First-principles data

* Pb5C4Ge (#119): OFR2 N(E) within ~0.2 eV of EF 0.136 states/eV per atom
* RhIn2 (#225): PET-MAD-S 1.6 (machine-learned potential) G_Hill 23.57 GPa, polycrystalline Young's modulus (Hill) 65.65 GPa, polycrystalline Poisson's ratio ν (Hill average) 0.393, longitudinal sound velocity vl (polycrystalline) 3.915 km/s, polycrystalline transverse sound velocity 1.644 km/s, elastic Debye temperature θD 200.3 K